First-principles data

amorphous InGaZnO4 (a-InGaZnO4), O atom (bonded to 4 Zn; 3.06 Å from the defect) at an O vacancy (charge +2; the missing O was bonded to 1 In, 1 Ga and 1 Zn; nearest metals Zn at 2.3 Å, In at 2.6 Å, Ga at 2.7 Å, Zn at 3.2 Å and In at 3.4 Å)
functional: r²SCAN
remark: such values missed their lab check; a learned potential made the glass
¹⁷O NMR quadrupolar coupling parameter C_Q: -2.59 MHz
EFG asymmetry parameter η: 0.82